Calculated properties

Compound; Space group; System; Theory; Remark; Result
orthorhombic CdMg2ZnTe4; #25; -; DFT (PBEsol); without LO-TO splitting; maximum zone-center phonon frequency (no LO-TO splitting) 265 1/cm
triclinic Cu2Ga2SSe3; #1; -; DFT (PBEsol); -; volume 20.6 Å³/atom
orthorhombic MnPt5Co6; #65; -; HSE06 hybrid DFT; doubtful: it includes the strain energy of another functional's geometry; heat of formation -0.37 eV/atom
rhombohedral AcCd2BiO6; #146; under biaxial strain of -2.4% in the (0001) plane; r2SCAN meta-GGA; -; theoretical electronic band gap 1.28 eV
hexagonal Ba2AuCuAs2; #187; -; HSE03; -; N(E) within ~0.2 eV of E_F 0.042 states/eV per atom
trigonal CsRbPtC2; #156; -; DFT-LDA; -; hole effective mass (harmonic mean over directions) 0.342 mₑ
SiCl4; I-43m; at 0.5 GPa; HSE06+D3; -; "theoretical lowest direct bandgap 7.564 eV; hole effective mass (harmonic mean over directions) 2.100 mₑ"
tetragonal VZn5Ag2; #139; in the unit cell of VAu5Ag2; r2SCAN meta-GGA; -; spin polarization near E_F -8.13 %